Computed values

Formula & Space group & System & Theory & Remark & Work function [eV] \\
\hline
La$_{2}$Rh$_{2}$Pd & P4/mbm & (1 0 1) surface plane, thickness t = 6.9 Å & r2SCAN+SOC & - & 2.71 \\
Ca2YZn3 & P4/mmm & (110) surface, 5.0 Å film & r2SCAN meta-GGA & - & 3.08 \\
Nb$_{2}$Mo$_{3}$Si$_{10}$ & Fmmm & (0 1 0) surface plane, thickness t = 8.0 Å & GGA-PBEsol & - & 4.33 \\
Cu$_{2}$TiTe$_{3}$ & - & I dopant on a Te site (next to 3 Cu and 2 Ti) in a sheet, 16.7% I doping & r2SCAN meta-GGA & doubtful & 4.00 \\
VCo$_{3}$Ni$_{4}$ & I4/mmm & (1 0 0) surface plane, thickness t = 3.4 Å & GGA-PBEsol & - & 4.89 \\
Ag$_{2}$AlTe$_{3}$ & Cc & (0 1 0) surface plane, thickness t = 6.6 Å & r2SCAN+SOC & - & 5.64 \\
CoPtNi$_{2}$ & I-4m2 & (1 0 0) surface plane, thickness t = 3.6 Å & PBEsol+SOC & - & 5.15 \\
Pt$_{2}$AuZn$_{3}$ & P4/mmm & (1 1 0) surface plane, thickness t = 8.0 Å & BEEF-vdW & - & 4.93 \\
HfPt$_{2}$Cu & - & thin (100)-oriented layer, ~8 Å thick ({110} of the parent tetragonal lattice) & MS-B86bl & - & 4.51 \\
CaCoPdGe$_{2}$ & I-4m2 & (1 0 0) surface plane, thickness t = 6.1 Å & HSE06 hybrid DFT & doubtful & 3.80 \\
LaScNi$_{2}$Ga$_{2}$ & P-3m1 & (10-10) surface plane, thickness t = 11.0 Å & HSE06 hybrid DFT & - & 4.27 \\
Ta$_{4}$Nb$_{5}$ & I4/mmm & (1 0 0) surface plane, thickness t = 9.8 Å & HSE06 hybrid DFT & - & 3.47 \\